We ran HSE06 hybrid DFT on Mg_Nb (5-fold site) in gamma-Nb₄N₃ (doped with 12.5% magnesium) and found that its electronic DOS in a window of about ±0.4 eV centered on the Fermi energy is 0.265 states/eV per atom.
When a (100) film of Ti2Al3 (about 8 Å thick ({110} on the underlying cubic axes), with Mg for the outermost Al) is calculated with r2SCAN meta-GGA, the electronic DOS in a window of about ±0.2 eV centered on the Fermi energy is 0.946 states/eV per atom.
We ran PET-OMat-S (machine-learned potential) on the (11-20) facet of Cu₂Hf in P6/mmm (10.6 Å thick film) and found that its γ_surf is 1.74 J/m^2.
We ran PBEsol+SOC on the (010) facet of MnCuSrSe₃ in P2₁/m (3.9 Å thick film) and found that its electronic DOS in a window of about ±0.2 eV centered on the Fermi energy is 0.389 states/eV per atom, its maximum site-projected spin moment is 3.557 μB and its largest magnitude of the atomic orbital moment μL is 0.033 μB.
Experimentally, Ga0.25Al0.75As (alloy, F-43m) has a band gap of 2.0 eV (300 K, indirect, Schottky barrier photoresponse). When GaAl3As4 in Pmm2 is calculated with WC, the calculated largest gap near EF is 1.335 eV and the calculated energy of the lowest unoccupied state relative to the highest occupied state is 1.335 eV.
We ran WC on I_Te (site 2 of 2) in a sheet of ordered MoS₁.₄Se₀.₂Te₀.₄ (doped with 25% iodine) and found that its net magnetic moment of the simulation cell (spin only) is 1.001 μB and its maximum site-projected spin moment is 0.289 μB.
When ordered Hg₀.₂Zn₀.₈S₀.₂Te₀.₅Se₀.₃ in C2 is calculated with optPBE-vdW, the effective mass of electrons is 0.05 m₀.
We ran SOGGA on Bi_Sn (next to 2 Ge and 2 Sn) in ordered Sn₀.₄Ge₀.₆ in C2 (1 out of 12) and found that its electronic DOS in a window of about ±0.4 eV centered on the Fermi energy is 0.159 states/eV per atom.